## chalcopyrite cadmium silicon arsenide(110) surface in #122, As termination above CdSi
r²SCAN results
computed gap at face: 0.86 eV

## CsErSiS$_{4}$(010) surface in #19, a half layer of S termination above S
r2SCAN+rVV10 results
remark: 4f levels left out
computed gap at face: 2.79 eV

## LiMgInMo$_{3}$O$_{12}$(001) surface in #2, 3 O termination above In
r²SCAN results
computed gap at face: 3.73 eV

## zircon-type thorium germanate(101) surface, Th termination above 2 O
r²SCAN results
computed gap at face: 4.11 eV

## alpha-silver orthovanadate(31$\bar{2}$) surface, O termination above 2 O
r²SCAN results
computed gap at face: 1.16 eV

## C$_{6}$H$_{3}$Li$_{2}$N$_{3}$O$_{7}$(101) surface in #4, O termination above Li and OH
r2SCAN+rVV10 results
computed gap at face: 2.66 eV

## kotoite-type cadmium orthoborate(001) surface, Cd termination above 2 O
r²SCAN results
computed gap at face: 2.11 eV

## CuAl$_{3}$P$_{2}$Se$_{2}$(114) surface in #115, CuAl$_{3}$P$_{2}$Se$_{2}$ termination above CuAl$_{3}$P$_{2}$Se$_{2}$
r²SCAN results
computed gap at face: 0.78 eV